{"compound": "monoclinic TlBS3", "space_group": "P2_1/c", "system": "p-type carriers", "method": "r²SCAN with spin–orbit coupling", "Seebeck coefficient S at T = 900 K and doping concentration 1e+18 cm⁻³ [μV/K]": 707, "Seebeck coefficient S at T = 900 K and doping concentration 1e+19 cm⁻³ [μV/K]": 509, "Seebeck coefficient S at T = 900 K and doping concentration 1e+20 cm⁻³ [μV/K]": 313, "Seebeck coefficient S at T = 900 K and doping concentration 1e+21 cm⁻³ [μV/K]": 135}
{"compound": "orthorhombic CuP4N7", "space_group": "Pmn2_1", "system": "p-type carriers", "method": "HSE06 with spin–orbit coupling", "Seebeck coefficient S at T = 900 K and doping concentration 1e+18 cm⁻³ [μV/K]": 790, "Seebeck coefficient S at T = 900 K and doping concentration 1e+19 cm⁻³ [μV/K]": 591, "Seebeck coefficient S at T = 900 K and doping concentration 1e+20 cm⁻³ [μV/K]": 393, "Seebeck coefficient S at T = 900 K and doping concentration 1e+21 cm⁻³ [μV/K]": 191}
{"compound": "LuTa3O9", "space_group": "P21/m", "system": "electrons", "method": "HSE06 with spin–orbit coupling", "Seebeck coefficient S at T = 900 K and doping concentration 1e+18 cm⁻³ [μV/K]": -741, "Seebeck coefficient S at T = 900 K and doping concentration 1e+19 cm⁻³ [μV/K]": -543, "Seebeck coefficient S at T = 900 K and doping concentration 1e+20 cm⁻³ [μV/K]": -346, "Seebeck coefficient S at T = 900 K and doping concentration 1e+21 cm⁻³ [μV/K]": -159}
{"compound": "MgIn2SnO6", "space_group": "R3", "system": "holes", "method": "r²SCAN with spin–orbit coupling", "Seebeck coefficient S at T = 900 K and doping concentration 1e+18 cm⁻³ [μV/K]": 865, "Seebeck coefficient S at T = 900 K and doping concentration 1e+19 cm⁻³ [μV/K]": 666, "Seebeck coefficient S at T = 900 K and doping concentration 1e+20 cm⁻³ [μV/K]": 468, "Seebeck coefficient S at T = 900 K and doping concentration 1e+21 cm⁻³ [μV/K]": 270}
{"compound": "La2O(CN2)2", "space_group": "C2/c", "system": "holes", "method": "r²SCAN with spin–orbit coupling", "Seebeck coefficient S at T = 900 K and doping concentration 1e+18 cm⁻³ [μV/K]": 807, "Seebeck coefficient S at T = 900 K and doping concentration 1e+19 cm⁻³ [μV/K]": 608, "Seebeck coefficient S at T = 900 K and doping concentration 1e+20 cm⁻³ [μV/K]": 410, "Seebeck coefficient S at T = 900 K and doping concentration 1e+21 cm⁻³ [μV/K]": 213}
{"compound": "T2-MgAl2C2", "space_group": "P-3m1", "system": "electrons", "method": "r²SCAN with spin–orbit coupling", "Seebeck coefficient S at T = 900 K and doping concentration 1e+18 cm⁻³ [μV/K]": -674, "Seebeck coefficient S at T = 900 K and doping concentration 1e+19 cm⁻³ [μV/K]": -476, "Seebeck coefficient S at T = 900 K and doping concentration 1e+20 cm⁻³ [μV/K]": -282, "Seebeck coefficient S at T = 900 K and doping concentration 1e+21 cm⁻³ [μV/K]": -113}
{"compound": "cubic CdO", "space_group": "F-43m", "system": "p-type carriers", "method": "HSE06 with spin–orbit coupling", "Seebeck coefficient S at T = 900 K and doping concentration 1e+18 cm⁻³ [μV/K]": 547, "Seebeck coefficient S at T = 900 K and doping concentration 1e+19 cm⁻³ [μV/K]": 606, "Seebeck coefficient S at T = 900 K and doping concentration 1e+20 cm⁻³ [μV/K]": 412, "Seebeck coefficient S at T = 900 K and doping concentration 1e+21 cm⁻³ [μV/K]": 220}
{"compound": "monoclinic As2S3", "space_group": "C2/m", "system": "electron transport", "method": "r²SCAN with spin–orbit coupling", "remark": "The undoped crystal's own electrons and holes change the coefficient by 10 μV/K or more up to 10¹⁸ per cm³ at 900 K, and the second set's often at heavier doping and lower temperature too. Those values hang on the gap, and on giving electrons and holes the same relaxation time. r2SCAN usually makes a gap too narrow. HSE06 gives these bands a gap of 1.42 eV", "Seebeck coefficient S at T = 900 K and doping concentration 1e+18 cm⁻³ [μV/K]": -500, "Seebeck coefficient S at T = 900 K and doping concentration 1e+19 cm⁻³ [μV/K]": -471, "Seebeck coefficient S at T = 900 K and doping concentration 1e+20 cm⁻³ [μV/K]": -276, "Seebeck coefficient S at T = 900 K and doping concentration 1e+21 cm⁻³ [μV/K]": -82}
{"compound": "K2Pb(SO4)2", "space_group": "R-3m", "system": "holes", "method": "r²SCAN with spin–orbit coupling", "Seebeck coefficient S at T = 900 K and doping concentration 1e+18 cm⁻³ [μV/K]": 800, "Seebeck coefficient S at T = 900 K and doping concentration 1e+19 cm⁻³ [μV/K]": 601, "Seebeck coefficient S at T = 900 K and doping concentration 1e+20 cm⁻³ [μV/K]": 403, "Seebeck coefficient S at T = 900 K and doping concentration 1e+21 cm⁻³ [μV/K]": 202}
{"compound": "tetragonal CdIn2GeAs4", "space_group": "I-42m", "system": "p-type carriers", "method": "HSE06 with spin–orbit coupling", "Seebeck coefficient S at T = 900 K and doping concentration 1e+18 cm⁻³ [μV/K]": 17, "Seebeck coefficient S at T = 900 K and doping concentration 1e+19 cm⁻³ [μV/K]": 398, "Seebeck coefficient S at T = 900 K and doping concentration 1e+20 cm⁻³ [μV/K]": 238, "Seebeck coefficient S at T = 900 K and doping concentration 1e+21 cm⁻³ [μV/K]": 104}
{"compound": "trigonal Cd5Te4Se", "space_group": "P3m1", "system": "p-type carriers", "method": "HSE06 with spin–orbit coupling", "Seebeck coefficient S at T = 900 K and doping concentration 1e+18 cm⁻³ [μV/K]": 531, "Seebeck coefficient S at T = 900 K and doping concentration 1e+19 cm⁻³ [μV/K]": 358, "Seebeck coefficient S at T = 900 K and doping concentration 1e+20 cm⁻³ [μV/K]": 199, "Seebeck coefficient S at T = 900 K and doping concentration 1e+21 cm⁻³ [μV/K]": 84}
{"compound": "orthorhombic KNaGeO3", "space_group": "Pna2_1", "system": "p-type carriers", "method": "HSE06 with spin–orbit coupling", "remark": "The holes are so heavy that they may hop rather than move in bands, which the calculation assumes", "Seebeck coefficient S at T = 900 K and doping concentration 1e+18 cm⁻³ [μV/K]": 836, "Seebeck coefficient S at T = 900 K and doping concentration 1e+19 cm⁻³ [μV/K]": 638, "Seebeck coefficient S at T = 900 K and doping concentration 1e+20 cm⁻³ [μV/K]": 440, "Seebeck coefficient S at T = 900 K and doping concentration 1e+21 cm⁻³ [μV/K]": 239}